{"compound": "HfO2(001) (monoclinic, clean surface)", "system": "Al atom (bonded to 3 C, and to O of the surface) of intact adsorbed AlEt3, surface coverage 0.95 nm⁻²", "method": "r²SCAN+rVV10", "remark": "the surface is metastable, as it has a lower form; at best metastable, as a reacted form is lower", "shortest bond length Al-C [Å]": 1.97, "longest bond length Al-C [Å]": 2.11, "bond length Al-O (to the surface) [Å]": 1.79, "height above the adsorbate-free surface's top heavy atom [Å]": 1.8}
{"compound": "hydroxylated monoclinic ZrO2(-111), with 4.5 bridging OH per nm²", "system": "Al atom (bonded to 3 C, and to O of the surface) of intact adsorbed AlEt3, coverage 0.75 per nm²", "method": "r²SCAN+rVV10", "remark": "a bond of the surface opens", "shortest bond length Al-C [Å]": 1.98, "longest bond length Al-C [Å]": 2.03, "bond length Al-O (to the surface) [Å]": 1.87, "height above the adsorbate-free surface's top heavy atom [Å]": 1.8}
{"compound": "Si0.5Ge0.5(100), with OH on each dimer's Si and H on its Ge, on alternate sides of the row", "system": "Al atom (in C2H6Al; bonded to 2 C, and to O of the surface) of reacted AlMe3 (split into C2H7AlO (with OH from the slab, with no bond to the surface) and CH3 (on Si)), coverage 0.82 per nm²", "method": "r²SCAN+rVV10", "remark": "one random arrangement of the alloy; other products may be lower", "shortest bond length Al-C [Å]": 1.95, "longest bond length Al-C [Å]": 1.96, "bond length Al-O (to the surface) [Å]": 1.74, "height above the adsorbate-free surface's top heavy atom [Å]": 1.3}